compound	case	theory	remark	intensity-weighted band centre (harmonic) [cm-1]
α-cristobalite SiO2(101) slab bearing 4.9 single silanols (≡Si-OH) per square nanometer of surface	band of the antisymmetric C-H stretch of CH3 bonded to N (the lower in wavenumber of 2 such; 5 modes per cell) at the reacting site after the step La-O-H* + Hf(NMe2)4 → La-O-Hf(NMe2)3* + HNMe2 (earlier: LaCp3 binds at O-H and loses Cp as CpH, then H2O replaces the grafted group's Cp with OH, releasing CpH (twice)), 1.6 nm² per periodic cell	rev-vdW-DF2	such values missed their lab check in r2SCAN+rVV10; other bonds also changed, which the equation doesn't show; the product may have lower forms	2882